DFT results

At the PET-OMAD-S (machine-learned potential) level, cubic ZrPd2Ga (space group Fm-3m) shows a cell volume per atom of 16 Å³/atom.
At the Stillinger-Weber (force field) level, Cd6Zn2SSe7 (space group P3m1) shows a cell volume per atom of 26 Å³/atom.
According to r2SCAN+D3(BJ), Sn2S3Te (space group Pmn21) has a cell volume per atom of 26 Å³/atom.
According to MACE-MPA-0 (machine-learned potential), cubic TiNb3 (space group Fm-3m) has a cell volume per atom of 18 Å³/atom.
According to HSE06+D3(BJ), δ-Sb2Te ((0001)-plane biaxial strain: +2%) has a cell volume per atom of 30 Å³/atom.
At the hybrid DFT (HSE06) level, rhombohedral La2Ge2Se (space group R-3m) (under 6 GPa) shows a cell volume per atom of 24 Å³/atom.
According to DFT (LDA), rhombohedral Hg4Se3Te (space group R3m) has a cell volume per atom of 30 Å³/atom.
At the hybrid DFT (HSE06) level, V2Ru3Zn (space group P4/mmm) shows a cell volume per atom of 13 Å³/atom.
At the PET-OMat-S (machine-learned potential) level, tetragonal Ti3Si4 (space group I4/mmm) shows a cell volume per atom of 15 Å³/atom.
According to DFT (r2SCAN), WSi3C4 (space group Amm2) has a cell volume per atom of 11 Å³/atom.
At the MACE-MPA-0 (machine-learned potential) level, trigonal HfTi2MoN4 (space group P3m1) shows a cell volume per atom of 10 Å³/atom.
According to DFT (r2SCAN), rhombohedral ZnAlAsS (space group R3m) ((10-10)-plane biaxial strain: +3%) has a cell volume per atom of 22 Å³/atom.
According to BEEF-vdW, MgYIn2O (space group P4/mmm) has a cell volume per atom of 24 Å³/atom.
At the TM level, tetragonal CdAs2 (space group I4122) (-2.25% uniaxial deformation along [110]) shows a cell volume per atom of 24 Å³/atom.
At the vdW-DF3-opt2 level, trigonal Al3NPAs (space group P3m1) shows a cell volume per atom of 18 Å³/atom.
According to r2SCAN+D3(BJ)-ATM, tetragonal Y2PtCu (space group P4/mmm) has a cell volume per atom of 21 Å³/atom.